Simulation summary

amorphous indium gallium zinc oxide with an atomic ratio of In:Ga:Zn = 2:1:3, 10 non-hydroxyl O atoms (those within 4 Å of the defect) at interstitial H (charge -1; as a hydroxyl; nearest metals Ga at 2.3 Å, Zn at 2.6 Å, Ga at 2.6 Å, In at 2.8 Å and In at 2.8 Å); r²SCAN (remark: not checked against measurements; a learned potential made the glass; metals trap two of the electrons, and in HSE06 such forms are almost never as stable as charge +1; includes a lasting rearrangement of the glass; without the cell's charged background, about 0.2 eV higher per unit of positive charge); mean O 1s binding energy shift in the initial-state approximation, relative to the same atoms without the defect: 0.14 eV
amorphous indium gallium zinc oxide with an atomic ratio of In:Ga:Zn = 1:3:2, 14 non-hydroxyl O atoms (those within 4 Å of the defect) at interstitial H (charge -1; as a hydroxyl; nearest metals Ga at 2.5 Å, Zn at 2.5 Å, Zn at 2.6 Å, Ga at 2.7 Å and In at 2.9 Å); r²SCAN (remark: not checked against measurements; a learned potential made the glass; metals trap two of the electrons, and in HSE06 such forms are almost never as stable as charge +1; includes a lasting rearrangement of the glass; without the cell's charged background, about 0.2 eV higher per unit of positive charge); mean O 1s binding energy shift in the initial-state approximation, relative to the same atoms without the defect: -0.07 eV
amorphous ternary oxide containing indium and zinc in a mole ratio of 1 to 3, 12 non-hydroxyl O atoms (those within 4 Å of the defect) at interstitial H (charge -1; as a hydroxyl; nearest metals Zn at 2.3 Å, Zn at 2.4 Å, Zn at 2.5 Å, Zn at 2.5 Å and Zn at 2.5 Å); r²SCAN (remark: not checked against measurements; a learned potential made the glass; it may ionize in a larger cell; metals trap two of the electrons, and in HSE06 such forms are almost never as stable as charge +1; without the cell's charged background, about 0.2 eV higher per unit of positive charge); mean O 1s binding energy shift in the initial-state approximation, relative to the same atoms without the defect: 0.08 eV
amorphous Al2O3 on amorphous InGaZn4O7, model's 6 O atoms bonded to four Al in the amorphous Al2O3 in a stack; PBEsol on HSE06 geometries (remark: atoms' shifts narrowly missed their lab check; one small model of the interface); site-averaged O 1s XPS binding energy shift from the mean peak position inside the amorphous Al₂O₃ (initial-state approximation): 0.23 eV; minimum O 1s binding energy shift without final-state screening, measured from the average line inside the amorphous Al₂O₃: -0.17 eV; maximum O 1s binding-energy shift in the initial-state approximation, referenced to the mean in the amorphous Al₂O₃ interior: 0.81 eV
amorphous In-Ga-Zn oxide (In:Ga:Zn = 1:4:1), 12 non-hydroxyl O atoms (those within 4 Å of the defect) at interstitial H (charge -1; as a hydroxyl; nearest metals Ga at 2.4 Å, Zn at 2.5 Å, Ga at 2.8 Å, In at 2.8 Å and Zn at 3.0 Å); r²SCAN (remark: not checked against measurements; a learned potential made the glass; metals trap two of the electrons, and in HSE06 such forms are almost never as stable as charge +1; without the cell's charged background, about 0.2 eV higher per unit of positive charge); mean O 1s binding energy shift in the initial-state approximation, relative to the same atoms without the defect: -0.01 eV
amorphous ternary oxide containing indium and zinc in a mole ratio of 1 to 2, 12 O atoms (those within 4 Å of the defect) at an O vacancy holding one H (charge +1; as H on metal; the missing O was bonded to 1 In and 3 Zn; nearest metals Zn at 1.9 Å, Zn at 2.0 Å, In at 2.3 Å, Zn at 2.6 Å and Zn at 3.4 Å); r²SCAN (remark: not checked against measurements; a learned potential made the glass; without the cell's charged background, about 0.2 eV higher per unit of positive charge); mean O 1s binding energy shift in the initial-state approximation, relative to the same atoms without the defect: 0.02 eV
amorphous ternary oxide containing indium and gallium in a mole ratio of 3 to 1, 12 non-hydroxyl O atoms (those within 4 Å of the defect) at interstitial H (charge -1; as a hydroxyl; nearest metals Ga at 2.3 Å, In at 2.6 Å, In at 2.8 Å, Ga at 3.0 Å and In at 3.3 Å); r²SCAN (remark: not checked against measurements; a learned potential made the glass; the structure isn't a minimum in HSE06; it may ionize in a larger cell; metals trap two of the electrons, and in HSE06 such forms are almost never as stable as charge +1; includes a lasting rearrangement of the glass; without the cell's charged background, about 0.2 eV higher per unit of positive charge); mean O 1s binding energy shift in the initial-state approximation, relative to the same atoms without the defect: 0.06 eV
amorphous indium gallium zinc oxide with an atomic ratio of In:Ga:Zn = 1:2:1, 15 O atoms (those within 4 Å of the defect) at an O vacancy holding one H (charge -1; as H on metal; the missing O was bonded to 1 In, 1 Ga and 1 Zn; nearest metals Zn at 1.7 Å, Ga at 1.9 Å, In at 2.6 Å, Ga at 3.0 Å and Ga at 3.4 Å); r²SCAN (remark: not checked against measurements; a learned potential made the glass; it may ionize in a larger cell; metals trap two of the electrons, and in HSE06 such forms are almost never as stable as charge +1; without the cell's charged background, about 0.2 eV higher per unit of positive charge); mean O 1s binding energy shift in the initial-state approximation, relative to the same atoms without the defect: -0.19 eV
amorphous In2O3, 8 non-hydroxyl O atoms (those within 4 Å of the defect) at interstitial H (charge -1; as a hydroxyl; nearest metals In at 2.5 Å, In at 2.6 Å, In at 2.8 Å, In at 2.9 Å and In at 3.0 Å); r²SCAN (remark: not checked against measurements; a learned potential made the glass; it may ionize in a larger cell; metals trap two of the electrons, and in HSE06 such forms are almost never as stable as charge +1; includes a lasting rearrangement of the glass; without the cell's charged background, about 0.2 eV higher per unit of positive charge); mean O 1s binding energy shift in the initial-state approximation, relative to the same atoms without the defect: -0.02 eV
amorphous indium gallium zinc oxide with an atomic ratio of In:Ga:Zn = 2:3:1, 102 O atoms, defect-free, quenched sample 7; r²SCAN (remark: not checked against measurements; a learned potential made the glass); mean initial-state ΔEB(O 1s) for the 3 sites with O–Ga coordination number 2 (zero at the mean of all O sites): -0.41 eV; mean initial-state O 1s core-level shift (CLS) of the 11 sites with 2 Ga and 1 Zn nearest neighbours, relative to the mean binding energy of all O sites: -0.16 eV; mean initial-state ΔEB(O 1s) for the 5 sites with O–Ga coordination number 3 (zero at the mean of all O sites): 0.31 eV; mean initial-state O 1s core-level shift (CLS) of the 11 sites with 2 In and 1 Ga nearest neighbours, relative to the mean binding energy of all O sites: -0.13 eV; mean initial-state O 1s core-level shift (CLS) of the 4 sites with 2 In and 2 Ga nearest neighbours, relative to the mean binding energy of all O sites: 0.46 eV; average initial-state O 1s XPS chemical shift from the overall mean binding energy for the 6 atoms coordinated to 2 In, 1 Ga and 1 Zn: -0.01 eV
amorphous indium gallium zinc oxide with an atomic ratio of In:Ga:Zn = 3:1:1, 13 non-hydroxyl O atoms (those within 4 Å of the defect) at interstitial H (charge -1; as a hydroxyl; nearest metals Ga at 2.4 Å, Zn at 2.5 Å, In at 2.6 Å, In at 2.8 Å and In at 2.9 Å); r²SCAN (remark: not checked against measurements; a learned potential made the glass; it may ionize in a larger cell; metals trap two of the electrons, and in HSE06 such forms are almost never as stable as charge +1; includes a lasting rearrangement of the glass; without the cell's charged background, about 0.2 eV higher per unit of positive charge); mean O 1s binding energy shift in the initial-state approximation, relative to the same atoms without the defect: 0.04 eV
amorphous In-Ga-Zn oxide (In:Ga:Zn = 1:1:2), 13 O atoms (those within 4 Å of the defect) at an O vacancy (charge +2; the missing O was bonded to 2 In and 2 Zn; nearest metals Zn at 1.8 Å, In at 2.3 Å, In at 2.3 Å, Zn at 2.8 Å and Ga at 3.3 Å); r²SCAN (remark: not checked against measurements; a learned potential made the glass; without the cell's charged background, about 0.2 eV higher per unit of positive charge); mean O 1s binding energy shift in the initial-state approximation, relative to the same atoms without the defect: 0.27 eV
amorphous indium gallium zinc oxide with an atomic ratio of In:Ga:Zn = 3:2:1, 11 non-hydroxyl O atoms (those within 4 Å of the defect) at interstitial H (charge +1; as a hydroxyl; nearest metals Ga at 2.4 Å, Zn at 2.5 Å, Ga at 2.8 Å, Zn at 2.9 Å and Ga at 3.1 Å); r²SCAN (remark: not checked against measurements; a learned potential made the glass; without the cell's charged background, about 0.2 eV higher per unit of positive charge); mean O 1s binding energy shift in the initial-state approximation, relative to the same atoms without the defect: 0.06 eV
amorphous indium gallium zinc oxide with an atomic ratio of In:Ga:Zn = 4:1:1, 10 non-hydroxyl O atoms (those within 4 Å of the defect) at interstitial H (charge +1; as a hydroxyl; nearest metals In at 2.6 Å, In at 2.7 Å, In at 2.7 Å, In at 3.0 Å and In at 3.1 Å); r²SCAN (remark: not checked against measurements; a learned potential made the glass; without the cell's charged background, about 0.2 eV higher per unit of positive charge); mean O 1s binding energy shift in the initial-state approximation, relative to the same atoms without the defect: 0.16 eV
amorphous Ga-Zn oxide (Ga:Zn = 1:1), 12 O atoms (those within 4 Å of the defect) at an O vacancy holding one H (charge +1; as H on metal; the missing O was bonded to 2 Ga and 1 Zn; nearest metals Ga at 1.8 Å, Ga at 1.9 Å, Zn at 2.6 Å, Zn at 2.9 Å and Ga at 3.3 Å); r²SCAN (remark: not checked against measurements; a learned potential made the glass; without the cell's charged background, about 0.2 eV higher per unit of positive charge); mean O 1s binding energy shift in the initial-state approximation, relative to the same atoms without the defect: -0.01 eV
amorphous ternary oxide containing indium and zinc in a mole ratio of 5 to 1, 17 O atoms (those within 4 Å of the defect) at an O vacancy with one H 2.8 Å away (charge -1; as H on metal; the missing O was bonded to 2 In and 1 Zn; the metals nearest to the vacant site are In at 1.8 Å, Zn at 1.9 Å, In at 2.5 Å, Zn at 2.7 Å and In at 3.6 Å); r²SCAN (remark: not checked against measurements; a learned potential made the glass; it may ionize in a larger cell; metals trap two of the electrons, and in HSE06 such forms are almost never as stable as charge +1; without the cell's charged background, about 0.2 eV higher per unit of positive charge); mean O 1s binding energy shift in the initial-state approximation, relative to the same atoms without the defect: -0.02 eV
amorphous indium gallium zinc oxide with an atomic ratio of In:Ga:Zn = 2:1:2, 13 O atoms (those within 4 Å of the defect) at an O vacancy (charge 0; the missing O was bonded to 2 In and 1 Ga; nearest metals In at 1.5 Å, In at 2.0 Å, Ga at 2.1 Å, Ga at 3.2 Å and Zn at 3.4 Å); r²SCAN (remark: not checked against measurements; a learned potential made the glass); mean O 1s binding energy shift in the initial-state approximation, relative to the same atoms without the defect: -0.03 eV
amorphous ternary oxide containing indium and gallium in a mole ratio of 2 to 1, 11 non-hydroxyl O atoms (those within 4 Å of the defect) at interstitial H (charge +1; as a hydroxyl; nearest metals Ga at 2.4 Å, In at 2.6 Å, Ga at 2.8 Å, Ga at 2.9 Å and In at 3.0 Å); r²SCAN (remark: not checked against measurements; a learned potential made the glass; without the cell's charged background, about 0.2 eV higher per unit of positive charge); mean O 1s binding energy shift in the initial-state approximation, relative to the same atoms without the defect: 0.16 eV
amorphous ternary oxide containing gallium and zinc in a mole ratio of 1 to 5, 11 O atoms (those within 4 Å of the defect) at an O vacancy (charge 0; the missing O was bonded to 4 Zn; nearest metals Zn at 1.3 Å, Zn at 1.7 Å, Zn at 1.8 Å, Zn at 2.9 Å and Zn at 3.5 Å); r²SCAN (remark: not checked against measurements; a learned potential made the glass); mean O 1s binding energy shift in the initial-state approximation, relative to the same atoms without the defect: -0.08 eV
HfO₂/SiO₂/strained-Si₀.₅Ge₀.₅(001) stack (Si in-plane lattice parameter), model's 6 O atoms bonded to one Hf and one Si in the amorphous SiO2 on the channel's upper face in a stack; PBEsol on HSE06 geometries (remark: atoms' shifts narrowly missed their lab check; one small model of the interface; the alloy is an ordered stand-in); average initial-state O 1s BE shift vs. the mean BE inside a-SiO₂ on the channel's top face: -0.52 eV; lowest initial-state O 1s chemical shift referenced to the average binding energy in the interior of the amorphous SiO₂ on the upper channel surface: -0.96 eV; maximum initial-state (IS) O 1s core-level binding-energy shift, with zero at the mean line inside the a-SiO₂ film on the top surface of the channel: -0.15 eV